Computed values

When BaSn2P2 in R-3m, no. 166 (temperature: 300) is calculated with Boltzmann equation in the hybrid HSE06+D3 (remark: without scattering by electrons), the orientationally averaged κph at room temperature from the BTE with HSE06 force constants is 9.55 W/m-K, the min. principal κL (300 K, BTE, HSE06) is 8.22 W/m-K and the HSE06 Boltzmann-transport lattice thermal conductivity anisotropy (highest/lowest direction) at room temperature is 1.24.

When Sr4SbAsO in P4/nmm, no. 129 (temperature: 300) is calculated with Boltzmann equation in the hybrid HSE06, the orientationally averaged κph at room temperature from the BTE with HSE06 force constants is 1.34 W/m-K, the HSE06 lattice thermal conductivity along the least conductive direction at room temperature is 0.87 W/m-K, the κL,max/κL,min (HSE06, 300 K) is 1.81, the average frequency-normalised phonon broadening at room temperature at the HSE06 level is 7.5 % and the ratio of coherences' conductivity κC to total lattice thermal conductivity at room temperature (Boltzmann equation, HSE06) is 15.16 %.